Computed values

orthorhombic MoNbNi [Ima2]; GGA-PBEsol; ρ(300 K): 60.8 micro-ohm cm
tetragonal TiIn<sub>3</sub> [I4/mmm]; r²SCAN; ρ(300 K): 17.2 micro-ohm cm
rhombohedral Ti<sub>3</sub>N [R-3c]; r²SCAN; ρ(300 K): 84.9 micro-ohm cm
NbMo2Si6 [C222]; GGA-PBEsol; ρ(300 K): 39.3 micro-ohm cm
Mo3TiC2Sn2 [P3m1]; GGA-PBEsol; ρ(300 K): 30.9 micro-ohm cm
tetragonal Pt<sub>2</sub>CuSi [P4/mmm]; r²SCAN; ρ(300 K): 15.9 micro-ohm cm
tetragonal ZrAgAl [I4mm]; r²SCAN; ρ(300 K): 15.8 micro-ohm cm
orthorhombic NbWPt<sub>2</sub> [Pmmm]; GGA-PBEsol; ρ(300 K): 18.0 micro-ohm cm